{"formula": "BaMg4Ge3", "sg": "P4/mmm", "xc": "r2SCAN+rVV10", "calculated density [g/cm3]": 4.05, "decomposition energy ΔEd (compound minus competing phases) [meV atom⁻¹]": -7, "atomization energy per atom [eV per atom]": 3.20, "density of states at the Fermi level [per eV per atom]": 0.08}